Computed values

r²SCAN run on cadmium titanium oxide (CdTiO₃) in R3c finished: G = 67 GPa, modulus of elasticity = 176 GPa; vs measured: CdTiO3 (perovskite, Pnma): shear modulus 98 GPa (isotropic aggregate value)
r²SCAN run on CeZr6Sn16TcO48 in P3 finished: G = 95 GPa, modulus of elasticity = 245 GPa